Computed values

compound, system, functional, remark, result
Au(110)/Y2Ti2O7(110) interface, -, r²SCAN+rVV10 with HSE06 band edges, this method failed a lab check: a barrier's change between two metals on one substrate, n-type barrier height 1.47 eV; p-type barrier height 3.03 eV
CdTe(110)/AgI(110), -, HSE06, not checked against measurements, barrier height for holes going from the film to the substrate 0.30 eV; barrier height for electrons going from the substrate to the film -0.67 eV
LaCuO2(11-20) grown on GaF3(11-20), -, r²SCAN+rVV10, -, ideal work of separation 1.32 J/m2; shortest interatomic distance across the interface 1.82 Å; interfacial dipole energy -2.99 eV
Sb_Si substitutional impurity at the interface between TiC(111) and 4H-SiC(000-1), areal density 3.05 × 10¹⁴ cm⁻², HSE06, a nearly equal site gives another shift; the Fermi level reaches a band edge; an idealized interface; the same calculation in r2SCAN failed its lab check on Si and Ge, "electron barrier change due to interface doping, ΦBn(doped) − ΦBn(clean) -0.71 eV"
Ca3Au/GaN(10-10), -, r²SCAN with HSE06 band edges, this method failed its lab check, n-type barrier height 1.03 eV; p-type barrier height 2.12 eV
Sb in place of Ge or Si at the interface of SiO2 on Si0.5Ge0.5(001), 1.62×10¹⁴ per cm², HSE06, a nearly equal site gives another shift; includes band bending; an idealized interface; this method failed its lab check, upward shift of the SiO2 band edges relative to those of Si0.5Ge0.5 caused by the dopant -0.50 eV
1L-SnS2 in contact with Nb(100), -, r²SCAN+rVV10, the sheet didn't stay whole, rigid work of separation 9.561 J/m2; vertical distance between the monolayer and the surface 1.005 Å; WF of the contact 3.658 eV; change in vacuum level upon adsorption of the 2D material 1.633 eV
"interfacial F interstitial, TiSi(001) on Si(111)", areal density 0.49 × 10¹⁴ cm⁻², r²SCAN, another sort of site lies lower; the Fermi level reaches a band edge; an idealized interface; this method failed its lab check, "electron barrier change due to interface doping, ΦBn(doped) − ΦBn(clean) -0.07 eV"
TaSi2(10-10) grown on Ag3Sn(100), -, r²SCAN+rVV10, -, ideal work of separation 2.12 J/m2; shortest interatomic distance across the interface 2.60 Å; work function of the film minus that of the substrate -0.61 eV
GdSb(100)/NaYS2(10-14) interface, -, r²SCAN+rVV10 with HSE06 band edges, this method failed a lab check: a barrier's change between two metals on one substrate; 4f levels left out, n-type barrier height 1.02 eV; p-type barrier height 2.16 eV
crystalline Au/a-ZrO2, -, r²SCAN, a learned potential made the glass; this method failed its lab check, EWF 4.912 eV
Ba2ZnAs2(010)/HgCdTe2(100) [zincblende (110)], -, r²SCAN+rVV10 with HSE06 band edges, -, barrier height for holes going from the film to the substrate 0.67 eV; barrier height for electrons going from the substrate to the film 1.35 eV
tetragonal YSi2(103) grown on AlNbO4(001), -, r²SCAN+rVV10, this method failed a lab check: work of separation, ideal work of separation 0.45 J/m2
CdP2(110) grown on CuGaS2(101), -, r²SCAN+rVV10, -, ideal work of separation 1.08 J/m2; shortest interatomic distance across the interface 2.27 Å; interfacial dipole energy -0.51 eV
I4/mcm Mo5Si3(100) on P42/mnm MgTa2O6(100), -, r²SCAN+rVV10 with HSE06 band edges, this method failed a lab check: a barrier's change between two metals on one substrate, n-type barrier height 0.60 eV; p-type barrier height 3.84 eV
P-6m2 MoP(0001) on F-43m ZnSe(110), -, r²SCAN+rVV10, this method failed a lab check: work of separation, ideal work of separation 2.58 J/m2
Nb2O5(001)/Cu2MgSiS4(010), -, r²SCAN+rVV10 with HSE06 band edges, -, barrier height for holes going from the film to the substrate -2.72 eV; barrier height for electrons going from the substrate to the film -1.72 eV
"largely disordered BaIr/a-Al2O3, interfacial oxygen 2 nm⁻²", -, r²SCAN, a learned potential made the glass, "Φm,vac (separated metal slab) 2.664 eV; unrelaxed work of adhesion 2.865 J/m2"
PtSn(10-11) grown on BaHI(001), -, r²SCAN+rVV10, this method failed a lab check: work of separation, ideal work of separation 0.56 J/m2
P42/mcm AgTaF6(001) on Fm-3m Rb2PtCl6(100), -, r²SCAN+rVV10, -, ideal work of separation 0.49 J/m2; shortest interatomic distance across the interface 2.51 Å; interfacial dipole energy 1.93 eV
CdP2(100)/NdGaO3(100), -, r²SCAN+rVV10 with HSE06 band edges, 4f levels left out, barrier height for holes going from the film to the substrate 2.87 eV; barrier height for electrons going from the substrate to the film -0.68 eV
a-Ga2O3 deposited on 1L-MoSe2, -, r²SCAN, a learned potential made the glass; this method failed its lab check, insulator density 4.987 g cm⁻³; high-frequency dielectric constant of the insulator 3.396
YB2/InGaAs2(001), -, r²SCAN, -, interfacial energy 0.16 J/m2
NbIr3/4H-SiC(0001), -, r²SCAN, -, interfacial energy 1.28 J/m2
LaN(100)/Ba4Sb2O(001), -, r²SCAN+rVV10 with HSE06 band edges, -, barrier height for holes going from the film to the substrate -0.58 eV; barrier height for electrons going from the substrate to the film -0.90 eV
Ga2AsP(100) [zincblende (110)]/Nd2O2Te(101), -, r²SCAN+rVV10 with HSE06 band edges, 4f levels left out, barrier height for holes going from the film to the substrate -0.72 eV; barrier height for electrons going from the substrate to the film -1.13 eV
ZrTe(10-10) grown on Rh2S3(100), -, r²SCAN+rVV10, this method failed a lab check: work of separation, ideal work of separation 0.44 J/m2
C in place of Ge at the interface of GeO2 on Ge(001), 1.55×10¹⁴ per cm², r²SCAN, energies inside the oxide are probably several eV too high; an idealized interface; this method failed its lab check, "substitutional impurity energy in the bulk of the germanium, referenced to the principal interfacial site 0.79 eV; relative energy ΔE (Ge site, Ge atomic layer 6, main interface site = 0) 0.73 eV; energy difference ΔE (substitutional site in the 3rd Ge atomic plane minus main interfacial site) 0.66 eV; substitutional impurity energy in the second atomic plane of germanium, referenced to the principal interface site 0.00 eV; energy with respect to the main interfacial site when replacing Ge in the first atomic layer of germanium 0.80 eV; substitutional impurity energy on the germanium site in the bulk region of GeO2, referenced to the principal interface site 0.82 eV"
CuAlTe2(103)/AgGaSe2(103), -, r²SCAN+rVV10 with dielectric-dependent hybrid r²SCAN band edges, not checked against measurements, barrier height for holes going from the film to the substrate 0.69 eV; barrier height for electrons going from the substrate to the film 1.32 eV
cubic CdS(100)/As2O5(100), -, r²SCAN+rVV10 with HSE06 band edges, -, barrier height for holes going from the film to the substrate 1.54 eV; barrier height for electrons going from the substrate to the film -0.13 eV
KTaO3/YSc0.5Lu0.5O3 heterojunction on a (001) KTaO3 substrate, -, a dielectric-dependent hybrid + spin-orbit coupling, this method failed a lab check: barrier for electrons, barrier height for electrons going from the first layer to the second layer 3.234 eV
Ta3B2(111)/MnO2(100) interface, -, r²SCAN+rVV10 with HSE06 band edges, this method failed a lab check: a barrier's change between two metals on one substrate, n-type barrier height 0.17 eV; p-type barrier height 1.60 eV